Calculated properties

Formula  System  Method  Remark  Result
Si(111), with one H on each top Si atom  etch step (*Si)2SiF2 + H2O(g) → (*Si)SiF2(OH) + *SiH (H2O breaking the Si-Si back bond; once the site has reacted with 1 HF), 1.15 nm² cell  r2SCAN+rVV10  -  length of the new Si-O bond in the product 1.62 Å; length of the new Si-H bond in the product 1.48 Å
α-cristobalite SiO2(101) with 4.9 single silanols per nm²  reaction O-SiH3* + H2O → O-SiH2(OH)* + H2 (co-reactant's ligand exchange; following O-H* + SiH3(NiPr2) → O-SiH3* + HNiPr2; the grafted Si is bonded to one O of the surface), 1.63 nm² cell  r2SCAN+rVV10  -  length of the new Si-O bond in the product 1.64 Å; length of the new H-O bond in the product 0.98 Å
amorphous Si3N4 surface terminated with 4.3 NH2 and 4.3 NH per nm²  etch step (*N)2(*NH)Si(NH2) + H2O(g) → (*N)(*NH)Si(NH2)(OH) + *NH (H2O breaking the Si-N back bond (to *N)), surface Si with pre-reaction bonds to N of 1.71, 1.71, 1.81 and 1.85 Å, of which the 1.85 Å one breaks, lateral cell area 1.16 nm²  r2SCAN+rVV10  its edge-sharing tetrahedra may be unusually reactive; one patch of a glass that a learned potential made; one site of one small amorphous model; the surface is metastable, as it has a lower form  length of the new Si-O bond in the product 1.63 Å; length of the new N-H bond in the product 1.02 Å
a-Al2O3 with a surface OH coverage of 7.2 per nm²  reaction O-H* + SiH2Cl2 → O-SiH2Cl* + HCl, 1.11 nm² periodic slab model  r2SCAN+rVV10  one patch of a glass that a learned potential made; other bonds change too; the slab has a lower form  length of the new Si-O bond in the product 1.59 Å